MoRh8 (C2/m, no. 12); DFT (r2SCAN); density ρ: 12.22 g/cm³; E_hull (compound itself excluded from the hull): 12 meV atom⁻¹; atomization energy per atom: 5.59 eV/atom; Fermi-level density of states: 0.86 per eV per atom
La2ZnNiS6 (Pc, no. 7); r2SCAN+rVV10; formation enthalpy: -1.53 eV/atom
HfAl3Si (Cmcm, no. 63); DFT (r2SCAN); formation enthalpy: -0.25 eV/atom
ZrWB3 (Cmcm, no. 63); DFT (r2SCAN); formation enthalpy: -0.74 eV/atom
NbO (P4/m, no. 83); DFT (r2SCAN); density ρ: 6.58 g/cm³; E_hull (compound itself excluded from the hull): 272 meV atom⁻¹; atomization energy per atom: 6.58 eV/atom; Fermi-level density of states: 0.37 per eV per atom [experimental value: NbO (Pm-3m): cohesive energy 7.3 eV per atom (heat of atomization of crystalline solid); NbO (cubic, Pm-3m): density 7.3 g/cm³ (theoretical density)]
Co2Mo5N8 (P2/m); DFT (r2SCAN); formation enthalpy: -0.43 eV/atom
CaCu4O3 (P-1); DFT (r2SCAN); calculated E_g^dir: 1.30 eV
CuGa3O5 (P21/m, no. 11); DFT (r2SCAN); formation enthalpy: -1.82 eV/atom
ordered Mg0.6Zn0.4O (R-3m, no. 166); DFT (r2SCAN); formation enthalpy: -2.40 eV/atom
(11-20) Ba3LaGaIr2O12 surface (R3m, no. 160); DFT (r2SCAN); E_surf: 1.19 J/m2
HgBeSe2 (P3121, no. 152); r2SCAN+rVV10; density ρ: 7.09 g/cm³; E_hull (compound itself excluded from the hull): 132 meV atom⁻¹; atomization energy per atom: 2.97 eV/atom
BiAuSc2O6 (Cm, no. 8); r2SCAN+rVV10; total magnetic moment per atom: 0.00 μB per atom